{"compound": "ordered SnS₀.₅Se₁.₅", "space_group": "No. 156", "system": "neutral point defect V(Se) (site 1 of 3), supercell size: 24 atoms, reference: pure elements", "method": "PBE+D3(BJ)", "defect formation energy [eV]": 1.34}
{"compound": "Cu2Ga2SSe3", "space_group": "C2", "system": "neutral Se vacancy (site 1 of 2), 32-atom cell, from the pure elements", "method": "PET-OMAD-S (machine-learned potential)", "defect formation energy [eV]": 2.38}
{"compound": "Mo₂WGe₆", "space_group": "No. 12", "system": "neutral point defect Mo(Ge) (next to 5 Ge and 5 Mo), supercell size: 27 atoms, reference: pure elements", "method": "r2SCAN", "remark": "doubtful: it includes the strain energy of another functional's geometry", "defect formation energy [eV]": 2.31}
{"compound": "SnGa₄SiO₁₀", "space_group": "No. 38", "system": "neutral point defect V(O) (site 4 of 6), supercell size: 48 atoms, reference: pure elements", "method": "PBEsol", "defect formation energy [eV]": 4.62}
{"compound": "ordered In₀.₅Ga₀.₅As", "space_group": "No. 1", "system": "neutral point defect Hᵢ, supercell size: 24 atoms, reference: pure elements", "method": "PBE", "remark": "doubtful", "defect formation energy [eV]": 1.26}
{"compound": "TaWMoP3", "space_group": "P3m1", "system": "neutral W vacancy, 24-atom cell, from the pure elements", "method": "PBE", "remark": "doubtful: it includes the strain energy of another functional's geometry", "defect formation energy [eV]": 1.79}
{"compound": "In₂NS", "space_group": "No. 166", "system": "neutral point defect S(N), supercell size: 28 atoms, reference: pure elements", "method": "MACE-MPA-0 (machine-learned potential)", "defect formation energy [eV]": -1.15}
{"compound": "MgSiAs2", "space_group": "R-3m", "system": "neutral Mg vacancy, 52-atom cell, from the pure elements", "method": "SevenNet-0 (machine-learned potential)", "defect formation energy [eV]": 0.71}
{"compound": "ordered ZrSe₀.₅Te₁.₅", "space_group": "No. 156", "system": "neutral point defect V(Te) (site 1 of 3), supercell size: 24 atoms, reference: pure elements", "method": "PET-OMAD-S (machine-learned potential)", "remark": "doubtful: it includes the strain energy of another functional's geometry", "defect formation energy [eV]": 1.83}
{"compound": "rock salt TaC", "space_group": "No. 225", "system": "neutral point defect Cᵢ, 32-atom cell, Ta-rich growth conditions", "method": "PBEsol", "defect formation energy [eV]": 6.80}
{"compound": "MgZn5Se3Te3", "space_group": "P3m1", "system": "neutral Mg-on-Te antisite (next to 3 Mg and 1 Zn), 36-atom cell, from the pure elements", "method": "r2SCAN", "remark": "doubtful: it includes the strain energy of another functional's geometry", "defect formation energy [eV]": 4.35}
{"compound": "Ni₅Pt₂IrSi₈", "space_group": "No. 6", "system": "neutral point defect V(Pt) (next to 1 Ir, 2 Ni, 1 Pt and 6 Si), supercell size: 32 atoms, reference: pure elements", "method": "LDA", "remark": "doubtful: it includes the strain energy of another functional's geometry", "defect formation energy [eV]": 2.40}
{"compound": "AgLa₃GeS₇", "space_group": "No. 173", "system": "neutral point defect V(S) (site 3 of 3), supercell size: 24 atoms, reference: pure elements", "method": "SevenNet-0+D3(BJ) (machine-learned potential)", "defect formation energy [eV]": 1.91}
{"compound": "Na2NiTiO4", "space_group": "P2/m", "system": "neutral Na vacancy (site 1 of 2), 32-atom cell, from the pure elements", "method": "PBE", "remark": "doubtful: the cell's symmetry or starting geometry may have kept it from a lower structure", "defect formation energy [eV]": 1.97}
{"compound": "SnGeSi2O8", "space_group": "Pm", "system": "neutral Si vacancy (site 2 of 2), 48-atom cell, from the pure elements", "method": "PBEsol", "defect formation energy [eV]": 13.86}
{"compound": "Cs₃As₅O₉", "space_group": "No. 157", "system": "neutral point defect V(O) (2-fold site), supercell size: 34 atoms, reference: pure elements", "method": "SevenNet-l3i5+D3(BJ) (machine-learned potential)", "defect formation energy [eV]": 3.33}
{"compound": "ordered Ge₀.₂₅Si₀.₇₅O₂", "space_group": "No. 65", "system": "neutral point defect V(O) (site 1 of 3), supercell size: 24 atoms, reference: pure elements", "method": "MACE-MPA-0 (machine-learned potential)", "defect formation energy [eV]": 5.81}
{"compound": "AlK₂F₅", "space_group": "No. 123", "system": "neutral point defect Kᵢ, supercell size: 32 atoms, reference: pure elements", "method": "LDA", "remark": "doubtful: it includes the strain energy of another functional's geometry", "defect formation energy [eV]": 0.80}
{"compound": "SnTiS₂Te₂", "space_group": "No. 156", "system": "neutral point defect V(Ti), supercell size: 24 atoms, reference: pure elements", "method": "LDA", "defect formation energy [eV]": 4.14}
{"compound": "AlIr₃", "space_group": "No. 221", "system": "neutral point defect Al(Ir), 32-atom cell, Ir-rich growth conditions", "method": "PET-MAD-S 1.6 (machine-learned potential)", "defect formation energy [eV]": 0.04}
{"compound": "YAl2Ge2", "space_group": "P-3m1", "system": "neutral Al vacancy, 30-atom cell, from the pure elements", "method": "LDA", "remark": "doubtful: it includes the strain energy of another functional's geometry", "defect formation energy [eV]": 0.72}
{"compound": "Mg2In3AlO8", "space_group": "R-3m", "system": "neutral In vacancy, 28-atom cell, from the pure elements", "method": "PET-OMat-S (machine-learned potential)", "defect formation energy [eV]": 7.64}
{"compound": "ordered Hg₀.₅Zn₀.₅Te", "space_group": "No. 160", "system": "neutral point defect V(Te) (next to 3 Hg and 1 Zn), +2.4% biaxial strain in the (0001) plane (cubic {111}), 28-atom supercell, referenced to the pure elements", "method": "PBEsol", "remark": "doubtful", "defect formation energy [eV]": 1.92}
{"compound": "Sc3AlN4", "space_group": "R-3m", "system": "neutral Al vacancy, 32-atom cell, from the pure elements", "method": "r2SCAN+D3(BJ)-ATM", "remark": "doubtful", "defect formation energy [eV]": 8.73}